Calculations on Cs3La3Te5S (Cm) with vdW-DF (remark: doubtful: it includes the strain energy of another functional's geometry) yield a heat of formation of -1.73 eV/atom.
Calculations on La<sub>2</sub>Br<sub>4</sub>ICl (Amm2, no. 38) with LDA (remark: doubtful: it relaxed to a cell whose proportions differ from the given one's by over 8%) yield a heat of formation of -2.37 eV/atom.
With r²SCAN+rVV10, we obtain for intermetallic HfAu<sub>2</sub> (I4/mmm, no. 139) a heat of formation of -0.62 eV/atom.
Calculations on the calcium copper sulfide Ca<sub>2</sub>CuS<sub>3</sub> (Immm, no. 71) with r²SCAN+SOC yield a heat of formation of -1.61 eV/atom.